Within DFT-HSE06, Hf$_{2}$Ti$_{2}$CN$_{3}$ in #25 is found to have an electronic density of states near the Fermi level (within about 0.2 eV) of 0.293 states/eV per atom. LaZrAu$_{2}$Ge$_{2}$ in #164 was studied in DFT-HSE06, where its electronic density of states near the Fermi level (within about 0.2 eV) equals 0.480 states/eV per atom, its arithmetic mean of the Voigt and Reuss shear moduli equals 43.35 GPa, its Hill Young's modulus E$_{H}$ equals 114.3 GPa, its C$_{11}$ equals 197.3 GPa, its C$_{12}$ equals 78.66 GPa and its C$_{13}$ equals 78.58 GPa. Within TM, TaTiMoP3 in R3 is found to have an electronic density of states near the Fermi level (within about 0.2 eV) of 0.153 states/eV per atom. dinickel phosphide in #140 (pressure: 8 GPa) was studied in DFT (LDA), where its electronic density of states near the Fermi level (within about 0.2 eV) equals 0.649 states/eV per atom. Within DFT-r2SCAN, Ni$_{3}$In$_{2}$Ge in #191 ((11$\bar{2}$0) plane strained biaxially by -0.8%) is found to have an electronic density of states near the Fermi level (within about 0.2 eV) of 0.538 states/eV per atom, a total energy per atom referenced to zero strain of 1.300 meV atom⁻¹ and a mean biaxial stress (tension positive) of -1.584 GPa. Ir$_{4}$NiSi$_{2}$ in #166 was studied in DFT-HSE06, where its electronic density of states near the Fermi level (within about 0.2 eV) equals 0.420 states/eV per atom. CrSeTe in P3m1 was studied in DFT (LDA), where its electronic density of states near the Fermi level (within about 0.2 eV) equals 0.562 states/eV per atom, its Fermi velocity averaged over the Fermi surface equals 4.068 10⁵ m/s, its spin polarization ratio near the Fermi energy equals 56.29 % and its largest single-site spin moment (m$_{max}$) equals 2.571 Bohr magnetons. W$_{2}$GaC in #194 (pressure: 1.5 GPa) was studied in AM05, where its electronic density of states near the Fermi level (within about 0.2 eV) equals 0.515 states/eV per atom. TaNiCu$_{4}$ in #216 was studied in DFT (LDA), where its electronic density of states near the Fermi level (within about 0.2 eV) equals 0.634 states/eV per atom. Ge$_{2}$C in #119 was studied in DFT-r2SCAN, where its electronic density of states near the Fermi level (within about 0.2 eV) equals 0.025 states/eV per atom. Si$_{5}$C$_{3}$ in #38 (pressure: 4 GPa) was studied in PBEsol+D3(BJ), where its electronic density of states near the Fermi level (within about 0.2 eV) equals 0.283 states/eV per atom. Within PBEsol+SOC, PdCo$_{8}$ in #139 ((001) plane strained biaxially by +3%) is found to have an electronic density of states near the Fermi level (within about 0.2 eV) of 1.194 states/eV per atom, a largest single-site spin moment (m$_{max}$) of 1.719 Bohr magnetons and a largest magnitude of the atomic orbital moment μ$_{L}$ of 0.080 Bohr magnetons. Within DFT-r2SCAN, tungsten diarsenide in #181 is found to have an electronic density of states near the Fermi level (within about 0.2 eV) of 0.448 states/eV per atom. Within DFT-HSE06, NbRu$_{4}$Al$_{3}$ in #47 (remark: doubtful: the k-mesh, or the interpolation on it, may be too coarse) is found to have an electronic density of states near the Fermi level (within about 0.2 eV) of 0.304 states/eV per atom. Zr$_{3}$MoRu$_{2}$ in #123 was studied in DFT-r2SCAN, where its electronic density of states near the Fermi level (within about 0.2 eV) equals 0.665 states/eV per atom. AgCu$_{5}$ in #123 was studied in optB88-vdW, where its electronic density of states near the Fermi level (within about 0.2 eV) equals 0.299 states/eV per atom. Within DFT-r2SCAN, Pt2AgCu in P4mm (remark: doubtful: the average over energy may be far from the value at the Fermi level itself, and can even change the other way) is found to have an electronic density of states near the Fermi level (within about 0.2 eV) of 0.740 states/eV per atom and a Fermi velocity averaged over the Fermi surface of 4.600 10⁵ m/s. Within DFT-PBEsol, HgGa$_{7}$ in #225 is found to have an electronic density of states near the Fermi level (within about 0.2 eV) of 0.394 states/eV per atom. Within DFT-HSE06, Pd2PtSn in P4/mmm (-1.5% biaxial strain in the (001) plane) (remark: doubtful: the average over energy may be far from the value at the Fermi level itself, and can even change the other way) is found to have an electronic density of states near the Fermi level (within about 0.2 eV) of 0.201 states/eV per atom. TaNi$_{2}$As$_{2}$ in #164 was studied in vdW-DF-cx, where its electronic density of states near the Fermi level (within about 0.2 eV) equals 0.455 states/eV per atom. Within DFT-PBEsol, Pd4Ag3 in I4/mmm (on the lattice of Au4Ag3) is found to have an electronic density of states near the Fermi level (within about 0.2 eV) of 1.007 states/eV per atom. Hf3Cu in P4/mmm was studied in optPBE-vdW, where its electronic density of states near the Fermi level (within about 0.2 eV) equals 0.856 states/eV per atom and its Fermi velocity averaged over the Fermi surface equals 2.691 10⁵ m/s. CoIn$_{2}$ in #140 was studied in DFT-HSE06 (remark: doubtful), where its electronic density of states near the Fermi level (within about 0.2 eV) equals 0.439 states/eV per atom. Mn2Bi in P4/nmm was studied in DFT (LDA) (remark: not the ground state), where its electronic density of states near the Fermi level (within about 0.2 eV) equals 0.789 states/eV per atom, its spin polarization ratio near the Fermi energy equals -29.25 % and its largest single-site spin moment (m$_{max}$) equals 3.723 Bohr magnetons.